DFT results

Li$_2$HgSnS$_2$Se$_2$ (space group No. 42) / PBEsol / direction-averaged hole mass m$_h$ (harmonic mean): 0.408 mₑ / G$_H$: 13.89 GPa / Young's modulus (Voigt–Reuss–Hill average): 37.00 GPa / ν (Hill average): 0.332 / longitudinal wave velocity of the polycrystalline aggregate: 3.383 km s⁻¹
CoPt$_2$Ni$_9$ (space group No. 123) / PBEsol / magnetic moment per atom: 0.7 Bohr magnetons per atom
Ni$_5$Co$_2$Sn (space group No. 139) / HSE06 / electronic density of states near the Fermi level (within about 0.2 eV): 0.371 states/eV per atom / degree of spin polarisation around E$_F$: -35.87 % / largest atomic spin magnetic moment: 2.265 μB
CdTi$_2$Mo (space group No. 123) / LAK / enthalpy of formation: -0.1 eV per atom